DFT results

Task: estimate the HISS result for interstitial hydrogen in amorphous indium gallium zinc oxide (In:Ga:Zn = 1:3:6) (remark: a learned potential made the glass; not checked against measurements; some of its traps are shallow in r2SCAN, and may ionise in a larger cell).
Answer: inter-sample standard deviation of the +1/-1 thermodynamic charge transition level, between the lowest-energy sites of each charge state 0.25 eV